Calculated properties

formula & case & theory & remark & product-state length of the newly formed Al–O bond [Å] \\
\hline
methylated amorphous SiO2 (a model of SiOCH), with 2.8 Si-CH3 and 1.4 OH per nm² & reaction O-H* + AlCl3 → O-AlCl2* + HCl, 1.45 nm² cell & r²SCAN+rVV10 & one patch of a glass that a learned potential made; the slab may have a lower form & 1.67 \\